Simulation summary

compound	symmetry	system	theory	result
FeTi2NbO8	C2/m	-	r2SCAN+U, with PBEsol+U's ε∞	max. Gamma-point phonon frequency (incl. LO/TO splitting) 830 cm-1
Ta2Re4B3(0 1 1) slab	Ima2	-	r2SCAN+rVV10	surface energy 3.74 J m⁻²
KCaAu10	Pmmm	(001) surface, another cut	DFT (r2SCAN)	E_vac − E_F 3.24 eV
Cu2CdO4	I41/a	-	DFT (r2SCAN)	ρ 6.75 g/cm^3; energy relative to the most stable decomposition products -65 meV/atom; cohesive energy (E_coh) 3.76 eV atom⁻¹
cesium metagermanate	C2/m	-	DD-RSH-CAM with spin-orbit coupling	computed smallest vertical gap relative to the band gap E_g, both from DD-RSH-CAM 0.04 eV
PaReCo	Imma	-	DFT (r2SCAN)	ρ 15.69 g/cm^3; energy relative to the most stable decomposition products 68 meV/atom; cohesive energy (E_coh) 6.36 eV atom⁻¹; density of states at the Fermi level 1.10 per eV per atom
sodium niobate	Cmc21	-	r2SCANh, of the electrons alone, at long wavelengths	birefringence 0.568; refractive index n 2.053
CaMg	Pm-3m	-	DFT-PBEsol	atomic volume 30.2 Å³ per atom
Ni3B7O13I	R3c	temperature: 300	r2SCAN+U	Γ_4ph/Γ_total of heat-carrying phonons at 300 K (r2SCAN+U, BTE) 5.2 %; phonon mean free path at 50% cumulative lattice thermal conductivity at 300 K (BTE, r2SCAN+U) 55.9 nm
BeCr2S4	Fd-3m	-	DFT (r2SCAN)	bulk modulus B 100 GPa
ScRh2In(1 0 0) slab	P4/mmm	-	DFT (r2SCAN)	surface energy 1.82 J m⁻²
Ni3N	P6322	(20-21) surface, no spin	DFT (r2SCAN)	surface energy 1.83 J m⁻²